Simulation summary

WSSe, neutral Se vacancy (site 3 of 3) in a sheet, 27-atom cell, from the pure elements; PW91 (remark: doubtful: it includes the strain energy of another functional's geometry); defect formation energy 2.4 eV
AuCuSn2 in P3m1, No. 156, neutral Cu(Sn) defect (site 4 of 6), 36-atom cell, chemical potentials of the pure elements; r2SCAN+D3(BJ)-ATM (remark: doubtful); defect formation energy 1.2 eV
TiSn3S7Te in R3m, No. 160, neutral V(Sn) defect, 24-atom cell, chemical potentials of the pure elements; LDA (remark: doubtful: a reported test of magnetic order or of stability may not show what is said of it); defect formation energy 2.7 eV
GeSb2S4 in R3m, neutral S vacancy (site 2 of 4), 28-atom cell, from the pure elements; LDA; defect formation energy 1.4 eV
2H-AlP, neutral O(i) defect, 48-atom simulation cell, P-rich chemical potentials; r2SCAN+D3(BJ)-ATM; defect formation energy -1.8 eV
2H-BaCoO3 in P63/mmc, neutral Ba vacancy, 30-atom cell, from the pure elements; PBE (remark: doubtful: it includes the strain energy of another functional's geometry); defect formation energy 7.2 eV
PbAl2S4 in Cccm, neutral H interstitial, 28-atom cell, from the pure elements; r2SCAN (remark: doubtful: it includes the strain energy of another functional's geometry); defect formation energy 2.1 eV
ZrTiInN in P-6m2, No. 187, neutral In(Ti) defect, 32-atom cell, chemical potentials of the pure elements; PBE; defect formation energy 3.6 eV